Calculated properties

At the r²SCAN level, hexagonal Ca3AgIn3Sn2 intermetallic [P-62m] shows an average Bader volume of Ca of 15.3 Å^3, an average Bader volume of Ag of 26.8 Å^3, an average Bader volume of In of 28.4 Å^3 and an average Bader volume of Sn of 38.9 Å^3.